First-principles data

Formula & Functional & Remark & Result \\
\hline
monoclinic HfSe$_{3}$(101)/tetragonal Cu$_{2}$HgSiTe$_{4}$(103) junction & r²SCAN+rVV10 & - & ideal work of separation (W$_{sep}$) 0.333 J/m^2; minimum distance across the interface d$_{min}$ 2.31 Å; dipole potential step across the interface 0.0810 eV \\
tetragonal Sn(100)/cubic Xe(100) junction & r²SCAN+rVV10 & this method failed a lab check: work of separation & ideal work of separation (W$_{sep}$) 0.161 J/m^2 \\
Fddd Sc2Se3(001) on Fm-3m BaS(100) & r²SCAN+rVV10 & - & ideal work of separation (W$_{sep}$) 0.593 J/m^2; minimum distance across the interface d$_{min}$ 2.56 Å; dipole potential step across the interface 1.05 eV \\
P42/mnm MnO2(110) on F-43m AlAs(110) & r²SCAN+rVV10 & - & ideal work of separation (W$_{sep}$) 1.97 J/m^2; minimum distance across the interface d$_{min}$ 1.77 Å; dipole potential step across the interface 2.26 eV \\
R-3m B6O(10-11) on P42/mnm TiO2(101), fit 2 & r²SCAN+rVV10 & - & ideal work of separation (W$_{sep}$) 3.54 J/m^2; minimum distance across the interface d$_{min}$ 1.44 Å; dipole potential step across the interface 0.836 eV \\
cubic LaZn(100)/cubic CuBr(100) junction & r²SCAN+rVV10 & this method failed a lab check: work of separation & ideal work of separation (W$_{sep}$) 2.00 J/m^2 \\
cubic ScN(100)/cubic La$_{2}$O$_{3}$(110) junction & r²SCAN+rVV10 & - & ideal work of separation (W$_{sep}$) 0.922 J/m^2; minimum distance across the interface d$_{min}$ 2.17 Å; dipole potential step across the interface 1.44 eV \\
tetragonal WSi$_{2}$(110)/fcc Cu(111) junction, lattice match 3 & r²SCAN+rVV10 & - & ideal work of separation (W$_{sep}$) 3.42 J/m^2; minimum distance across the interface d$_{min}$ 2.31 Å; ΔΦ (WSi$_{2}$ relative to Cu) -0.636 eV \\
P-6m2 InSe(0001) on P63/mmc GaS(0001) & r²SCAN+rVV10 & - & ideal work of separation (W$_{sep}$) 0.199 J/m^2; minimum distance across the interface d$_{min}$ 3.59 Å; dipole potential step across the interface 0.0711 eV \\
rock-salt LiF(100)/cubic Li$_{2}$S(111) junction & r²SCAN+rVV10 & - & ideal work of separation (W$_{sep}$) 0.354 J/m^2; minimum distance across the interface d$_{min}$ 1.92 Å; dipole potential step across the interface -0.482 eV \\
P63/mmc C(0001) on P63/mmc BN(0001) & r²SCAN+rVV10 & this method failed a lab check: work of separation & ideal work of separation (W$_{sep}$) 0.425 J/m^2 \\
cubic Mg$_{2}$Sn(110)/tetragonal Ga$_{2}$AsP(100) [zincblende (110)] junction & r²SCAN+rVV10 & - & ideal work of separation (W$_{sep}$) 0.950 J/m^2; minimum distance across the interface d$_{min}$ 2.53 Å; dipole potential step across the interface -0.860 eV \\
monoclinic HfZrO$_{4}$(001) [ferroelectric hafnia (100)]/orthorhombic MgTi$_{2}$O$_{5}$(110) junction & r²SCAN+rVV10 & - & ideal work of separation (W$_{sep}$) 1.58 J/m^2; minimum distance across the interface d$_{min}$ 1.89 Å; dipole potential step across the interface 1.08 eV \\
Co(0001) deposited on SnO2-terminated BaSnO$_{3}$(001) (cubic perovskite structure) & r²SCAN+rVV10 & this method failed a lab check: a work of adhesion's change between two substrates & separation work 1.88 J/m^2; adhesion energy W$_{ad}$ (capped at twice the metal's surface energy) 1.88 J/m^2; equilibrium wetting angle θ$_{eq}$ 105 deg \\
monoclinic HfO$_{2}$(11-1)/chalcopyrite AgInTe$_{2}$(001) junction & r²SCAN+rVV10 & - & ideal work of separation (W$_{sep}$) 0.441 J/m^2; minimum distance across the interface d$_{min}$ 2.12 Å; dipole potential step across the interface -1.12 eV \\
monoclinic Ni$_{3}$Sn$_{4}$(001)/MoSi2-type TaNi$_{2}$(001) junction & r²SCAN+rVV10 & - & ideal work of separation (W$_{sep}$) 3.17 J/m^2; minimum distance across the interface d$_{min}$ 2.17 Å; ΔΦ (Ni$_{3}$Sn$_{4}$ relative to TaNi$_{2}$) -0.776 eV \\
Ca(001) deposited on Nb-terminated Nb$_{2}$AlC(0001) (211 MAX structure) & r²SCAN+rVV10 & - & separation work 2.06 J/m^2; adhesion energy W$_{ad}$ (capped at twice the metal's surface energy) 1.10 J/m^2; equilibrium wetting angle θ$_{eq}$ 0 deg; interfacial distance 2.84 Å \\
hexagonal AlB$_{2}$(0001)/fcc Au(111) junction, lattice match 2 & r²SCAN+rVV10 & - & ideal work of separation (W$_{sep}$) 2.88 J/m^2; minimum distance across the interface d$_{min}$ 2.44 Å; ΔΦ (AlB$_{2}$ relative to Au) -0.636 eV \\
cubic PbTiO$_{3}$(110)/orthorhombic LaGaO$_{3}$(100) junction & r²SCAN+rVV10 & - & ideal work of separation (W$_{sep}$) 2.93 J/m^2; minimum distance across the interface d$_{min}$ 1.91 Å; dipole potential step across the interface -0.0318 eV \\
monoclinic AlWO$_{4}$(20-1)/tetragonal GeO$_{2}$(110) junction & r²SCAN+rVV10 & - & ideal work of separation (W$_{sep}$) 2.74 J/m^2; minimum distance across the interface d$_{min}$ 1.85 Å; dipole potential step across the interface -0.791 eV \\
RuAl(110) on HfO2(100) (polar orthorhombic hafnia structure) & r²SCAN+rVV10 & this method failed a lab check: a work of adhesion's change between two substrates & separation work 1.70 J/m^2; adhesion energy W$_{ad}$ (capped at twice the metal's surface energy) 1.70 J/m^2; equilibrium wetting angle θ$_{eq}$ 112 deg \\
hexagonal Mg(0001)/α-B$_{6}$O(01-12) junction, lattice match 2 & r²SCAN+rVV10 & this method failed a lab check: work of separation & ideal work of separation (W$_{sep}$) 2.62 J/m^2 \\
tetragonal NbAs(101)/cubic InAs(110) junction & r²SCAN+rVV10 & this method failed a lab check: work of separation & ideal work of separation (W$_{sep}$) 1.72 J/m^2 \\
fcc Cu(111)/orthorhombic In$_{4}$Te$_{3}$(010) junction & r²SCAN+rVV10 & this method failed a lab check: work of separation & ideal work of separation (W$_{sep}$) 0.759 J/m^2 \\